First-principles data

According to LDA, TiO2 (anatase, 16 f.u.) with La on 1 of the Ti sites and Cl on 1 of the O sites (lowest-energy configuration found, zero stress, space group P1, axes of the ideal anatase cell with a ≤ b) (remark: not checked against measurements; includes local shifts around the defects) has a mean polar displacement of Ti along a of 0.020 Å, a mean polar displacement of Ti along b of 0.025 Å and a mean polar displacement of Ti along c of 0.018 Å.
According to r²SCAN+rVV10, the band of the O-H stretch of hydrogen-bonded OH bonded to three Mg (3 modes per cell) at the reacting site after the step O-H* + HfCl4 → O-HfCl3* + HCl on hydroxylated MgO(111), with 13.1 bridging OH per nm² (0.9 nm² cell) (remark: the product may have lower forms) has a mean length of the stretching bonds of 0.964 Å, a Cartesian force constant between the bond's two atoms (along the bond) of 47.6 eV/Å² and a hydrogen-bond length from H to Cl of 2.26 Å.
According to harmonic transition-state theory on rev-vdW-DF2, the reaction Ru(CH2CHCHCH2)(PhEt)* → Ru(CH2CHCHCH)(PhEt)* + H* on Ru(0001) precovered with 7.5 NH per nm² (1.59 nm² cell, PhEt: ethylbenzene) (remark: this method missed its lab check on clean surfaces' barriers; an adsorbate's ring lies on the surface, and has nearly left its metal; the layer has a lower arrangement that the search missed; the barrier may be far too high, as the path may not begin at the reactant's lowest pose; may be too fast, as any rise to the separated fragments isn't counted) has a log10 of the forward rate constant in s⁻¹ (200 °C) of 2.6, a log10 of the forward rate constant in s⁻¹ (300 °C) of 4.6 and a log10 of the forward rate constant in s⁻¹ (400 °C) of 6.0.
At the RPBE-D3//r²SCAN+rVV10 level, MgCp2 adsorbed on fluorinated rutile SnO2(110), with 4.7 terminal F and 4.7 bridging F per nm² (molecularly adsorbed at 0.78 per nm²) (remark: not checked against measurements; partly dissociated, with a bond stretched by over 18%; the gap nearly closes, so it's sensitive to the cell and method; depends on the slab's thickness; at best metastable, as a reacted form is lower in r2SCAN+rVV10) shows an adsorption energy (negative if bound) of -2.36 eV.
According to HSE06 on r²SCAN+rVV10 geometries, polar orthorhombic (Pca21) HfO2 with Pr on 6.25% of the cation sites and compensating vacancies on 1.56% of the O sites (stress-free, single Hf30Pr2O63 special quasirandom structure, lowest-barrier path found without constraints for polarization reversal in 32 formula units) (remark: not checked against measurements) has a switching barrier of 57.3 meV per formula unit.
According to ωB97M-V//r²SCAN+rVV10, the reaction In(CH3)3(g) + H* → In(CH3)2* + CH4(g) (exchange with a surface group; the molecule's C atom bonds to the surface group's H atom, and the rest of the molecule stays on the surface) at a surface P atom on InP(001)-2×2:H (1 H atom per dimer, A_cell = 1.39 nm²) (remark: not checked against measurements) has a reaction energy (from the separated reactants to the separated products, at the best site found) of -1.59 eV, a reaction energy (from the separated reactants to the adsorbed products, before desorption) of -1.83 eV and a desorption energy of the gaseous product of 0.27 eV.
According to rev-vdW-DF2, SiHCl3(ads) → SiCl3(ads) + H(ads) on Si-terminated tetragonal MoSi2(112), CO-precovered at 8.1 nm⁻² (simulation cell of 1.24 nm² in the surface plane) (remark: this method missed its lab check on clean surfaces' barriers; the layer has a lower arrangement that the search missed; the surface itself rearranges; counts from the reactant's rearranged layer; the top may be too high, as its layer is in a higher form than the reactant's; may include a further rebuilding of the surface; only an estimate, as no saddle converged) has an energy of the transition state less that on the clean surface, both relative to the gas of 0.14 eV.
At the RPBE + harmonic transition-state theory on rescaled rev-vdW-DF2 geometries and vibrations level, outward diffusion of H at the ferromagnetic Ni(100) surface (1.8 H atoms/nm², from its most stable site 2.15 to 4.3 Å deep to that up to 2.15 Å deep, no tunneling) (remark: the same calculation in rev-vdW-DF2 missed its lab check) shows a log10 of the rate constant in s⁻¹ (200 °C) of 7.8, a log10 of the rate constant in s⁻¹ (300 °C) of 8.7 and a log10 of the rate constant in s⁻¹ (400 °C) of 9.3.
At the G0W0@ωB97X-D3(BJ)//ωB97X-D3(BJ) level, gaseous NbCl5(NH3) (name: amminepentachloroniobium) (remark: not checked against measurements) shows a binding energy of occupied level 7 (counted from the highest, with levels of like energy grouped) of 13.5 eV, a binding energy of occupied level 8 (counted from the highest, with levels of like energy grouped) of 14.0 eV, a binding energy of occupied level 9 (counted from the highest, with levels of like energy grouped) of 14.0 eV, a binding energy of occupied level 10 (counted from the highest, with levels of like energy grouped) of 14.9 eV, a binding energy of occupied level 11 (counted from the highest, with levels of like energy grouped) of 18.7 eV and a binding energy of occupied level 12 (counted from the highest, with levels of like energy grouped) of 24.5 eV.
According to r2SCAN, H_i defect in amorphous In-Si oxide, cation ratio In:Si = 5:1 (charge state -1, H forms a hydroxyl on an O with three In neighbours (2.22, 2.36, 2.51 Å), nearest other O 2.88 Å from H) (remark: a learned potential made the glass; this method's wavenumbers just missed their lab check) has a harmonic O-H stretch wavenumber of 3710 cm-1, a O-H bond length of 0.966 Å and a Bader charge of H of 0.52 e.
According to harmonic transition-state theory on RPBE//rev-vdW-DF2, the reaction Ti(CH3)2Cp2* → Ti(cyclo[CCHCHCHCH])(CH3)2(Cp)* + H* on Si-terminated C54-TiSi2(111) precovered with 3.9 N(CH3)2 per nm² (1.82 nm² cell) (remark: the surface itself rearranges; the layer rearranges into a higher form than its reference, and a lower one may exist; the search may have missed a lower arrangement of the layer; the barrier may be far too high, as the top wasn't joined to the reactant; no saddle, as the path falls straight to the products; may be too fast, as any rise to the separated fragments isn't counted; the reactant is unbound in this method, so this means little) has a log10 of the forward rate constant in s⁻¹ (200 °C) of -26.9, a log10 of the forward rate constant in s⁻¹ (300 °C) of -20.1 and a log10 of the forward rate constant in s⁻¹ (400 °C) of -15.3.
According to r2SCAN, InAlP2 (P-4m2) with Si on 12.5% of the In sites (1.4×10²¹ cm⁻³) (ordered alloy, periodic array of neutral dopants, at the undoped r2SCAN lattice, no spin-orbit coupling) (remark: not checked against measurements) has a shift of the valence band edge on doping (aligned at the host's cores) of -0.085 eV, a spectral weight kept by the valence band edge of 90 %, a share of the valence band edge on Si of 0.4 %, a shift of the conduction band edge on doping (aligned at the host's cores) of -0.161 eV, a spectral weight kept by the conduction band edge of 92 % and a share of the conduction band edge on Si of 8.1 %.
At the CCSD(T)//ωB97X-D3(BJ) level, the gas-phase ligand-exchange reaction PtCl2(CO)2 + GeH4 → PtHCl(CO)2 + GeH3Cl (remark: not checked against measurements; its basis overbinds saddles with such heavy atoms, so the barrier is probably too low) shows a transition-state enthalpy at 298 K (relative to the separated reactants, singlet path, step 2 of 2) of 98.2 kJ/mol.
At the harmonic transition-state theory on rev-vdW-DF2 level, the reaction SiI3N(C(CH3)(NCH(CH3)2))(CH(CH3)2)* → iPr-amd* + SiI3* on Co/Si-terminated CoSi2(110) (iPr-amd: N,N'-diisopropylacetamidinate) (remark: this method missed its lab check on barriers) shows a log10 of the backward rate constant in s⁻¹ (300 °C, per site at unit coverages) of -15.7 and a log10 of the reaction probability per collision from the gas (300 °C) of -9.5.
According to HISS, an N vacancy with added 2 H near the interface of Si3N4 on Si(001) (0.3 Å into the amorphous Si3N4 from interface 1) (remark: one site in one model; a nearby site is lower; a lower state of another sort isn't counted; not checked against measurements) has a binding energy (positive if bound) relative to 2 free H atoms (charge +1 before and after) of 8.74 eV and a binding energy (positive if bound) relative to 2 free H atoms (Fermi level at the VBM of Si) of 8.74 eV.
According to r²SCAN+rVV10, polar orthorhombic (Pca21) ZrO2 with Tb on 12.5% of the cation sites and compensating vacancies on 3.12% of the O sites (fully relaxed, single Zr28Tb4O62 SQS) (remark: not checked against measurements; a more distorted form of the stress-free polar phase is lower; 4f levels left out) has a theoretical band gap (counting any defect levels) of 3.90 eV.
At the PBEsol on rescaled r²SCAN geometries level, a freestanding 0.97-nm-diameter nanowire oriented along the [0001] direction of Pd2Al3 (No. 164) (24-atom Al14Pd10 repeat unit) (remark: this method missed its lab check on elements' work functions) shows a work function of 4.52 eV.
According to r²SCAN+rVV10, a shorted capacitor of polar (Pca21) Hf0.5Zr0.5O2 (001) between Ti-ended TiN(111) electrodes (8 cation planes thick, ordered alloy, rock-salt TiN strained to fit the film, abrupt single-domain model, polarization counted from cubic fluorite, polarized from bottom to top, with one O vacancy between cation planes 5 and 6 from the bottom, on a site that is threefold in the bulk, one per 79 Å², neutral cell, planes counted from the interface that the polarization points away from) (remark: not checked against measurements; the film became distorted at an interface) has a mean cation Bader charge in cation plane 1 of 2.19 e, a mean cation Bader charge in cation plane 2 of 2.67 e, a mean cation Bader charge in cation plane 3 of 2.67 e, a mean cation Bader charge in cation plane 4 of 2.67 e, a mean cation Bader charge in cation plane 5 of 2.52 e and a mean cation Bader charge in cation plane 6 of 2.58 e.
According to r²SCAN+rVV10, one NO molecule in amorphous SiO2 of low density (at one cell's lowest site, centred 3.03 Å from the nearest atom of the undisturbed glass, closest contact N to O 2.90 Å) (remark: not checked against measurements; the glass is a bond-switching model; the search can miss sites where the gas takes an electron or reacts) has a solution energy (from the free gas, negative if bound) of -0.32 eV and a zero-point correction to the solution energy of 0.03 eV.
At the r²SCAN+rVV10//rev-vdW-DF2 level, Si2Cl6* → SiCl2SiCl3* + Cl*, Ni/Si-terminated NiSi(111), 1.9 Me-amd nm⁻² precoverage (1.54 nm² cell, Me-amd: N,N'-dimethylacetamidinate) (remark: the same calculation in rev-vdW-DF2 missed its lab check on clean surfaces' barriers; the search may have missed a lower arrangement of the layer; the clean surface's cell may differ in width) shows an energy of the transition state less that on the clean surface, both relative to the gas of 0.06 eV.
At the RPBE//rev-vdW-DF2 level, the reaction Rh(acac)(cod)* → Rh(CH3C(O)CHC(CH2)O)(cod)* + H* on Rh(211) precovered with 5.6 CH3 per nm² (1.78 nm² cell, acac: acetylacetonate, cod: 1,5-cyclooctadiene) (remark: the reactant is unbound in this method, so this means little) shows an activation barrier from the adsorbed reactant of 0.51 eV.
At the r²SCAN+rVV10 level, Pca2₁ Hf0.5Zr0.5O2 with 12.5% Ce on the cation sites ((001) thin film, 0% epitaxial strain, one Hf14Zr14Ce4O64 SQS supercell, lowest unconstrained path found for ferroelectric switching of 32 f.u.) shows a volume per cation site (at the transition state) of 34.47 Å³ and a theoretical band gap (at the transition state) of 2.52 eV.
According to RPBE//r²SCAN+rVV10, the reaction Zr* + 4 F* + 3 Hacac(g) → Zr vacancy + ZrF(acac)3(g) + 3 HF(g) at a top Zr atom (originally bonded to 6 F; already out on the surface, 6.4 Å from its lattice site) on fluorinated monoclinic ZrO2(-111), with 18.0 F per nm² (in a rebuilt form of the surface, 1.33 nm² cell) (remark: r2SCAN+rVV10 missed its lab check on which materials etch; the surface has many rebuilt forms, and lower ones may exist; the surface is metastable, as it has a lower form) has an overall reaction energy per atom removed of 1.96 eV.
According to r²SCAN on HSE06 geometries, the Ga-H pair (Ga_Ti–H_i) in rutile TiO2 (No. 136) (charge -1, spin 1/2, about C1 symmetry, nucleus: O with 3 Ti at 1.88 to 2.04 Å, 2.04 Å from the atom with the most spin) has a quadrupole coupling eQVzz/h of ¹⁷O of 1.27 MHz and a net spin on the atom (in its Voronoi cell) of 0.010 electrons.